When RbCuO2(100) surface (Cmcm) (film 7.3 angstroms in thickness) is calculated with r2SCAN, the computed bandgap is 0.5 eV.

We ran PBEsol on H substituting for N (site 1 of 2) in Ta3CN2 (P-6m2) (1 in 16) and found that its mean density of states in a window of roughly ±0.4 eV centred on EF is 0.355 states/eV per atom.

When Ti2WAl(110) surface (Fm-3m) (film 8.9 angstroms in thickness) is calculated with PBEsol, the workfunction is 4.5 eV.

When Mg2ScCu (C2/m) is calculated with r2SCAN, the mean density of states in a window of roughly ±0.4 eV centred on EF is 0.631 states/eV per atom.

When BaAs3 (C2/m) is calculated with HSE06 (remark: doubtful: it includes the strain energy of another functional's geometry), the ΔHf is -0.8 eV per atom.

We ran N12 on Sb substituting for Se (14-fold site) in La4N2Se3 (C2/c) (1 in 12) (remark: doubtful: it includes the strain energy of another functional's geometry) and found that its ΔE_sub is 3.3 eV.

When a neutral missing molybdenum atom (v_Mo) (next to 6 Se) in a sheet of NbMo2Se4Te2 (27-atom supercell) is calculated with WC, the workfunction is 5.1 eV.

We ran r2SCAN+rVV10 on LaRh2B2N(100) surface (I4/mmm) (film 9.7 angstroms in thickness) and found that its workfunction is 3.9 eV.

We ran r2SCAN on Cl substituting for S (site 3 of 5) in Cd5ZnS5Te (Cm) (1 in 15) and found that its a-axis lattice constant is 15.60 Å, its cell length b is 4.184 Å, its lattice constant c is 10.01 Å, its average of the 4 shortest interatomic distances from the doping site is 2.753 Å and its atomic volume change ΔΩ/Ω0 is 1.742 %.

When a neutral missing vanadium atom (Va_V) in V3N2 (R-3c) (V-rich case, periodic cell with 40 atoms) is calculated with PBEsol, the E_form is 2.4 eV.

We ran HSE06 on a (100)-oriented surface of BiPO4 (bismuth phosphate) (Cmcm) (film 10.5 angstroms in thickness) and found that its γ_surf is 0.5 J/m^2.

We ran r2SCAN-L on a germanium dopant on a cobalt site (Ge_Co) in A15 V3Co (1 out of 8) and found that its mean density of states in a window of roughly ±0.4 eV centred on EF is 1.055 states/eV per atom.

When a zirconium dopant on a tantalum site (Zr_Ta) in Ta2Nb4Si5 (C2/c) (1 out of 8) is calculated with HSE06 (remark: doubtful: it includes the strain energy of another functional's geometry), the ΔE_sub is 0.1 eV.

When SnMoO4 (I41md) is calculated with N12 (remark: not the ground state; doubtful: it includes the strain energy of another functional's geometry), the ΔHf is -1.7 eV per atom.

When a cadmium dopant on a gold site (Cd_Au) in RbKAuAs (Ama2) (1 out of 8) is calculated with LDA (remark: doubtful), the cell spin magnetic moment is 0.006 Bohr magnetons and the maximum site-projected spin moment is 0.000 Bohr magnetons.

We ran OFR2 on a neutral yttrium antisite on the lanthanum site (Y_La) in La6YSe8 (I4/mmm) (30-atom supercell) and found that its mean density of states in a window of roughly ±0.4 eV centred on EF is 0.526 states/eV per atom.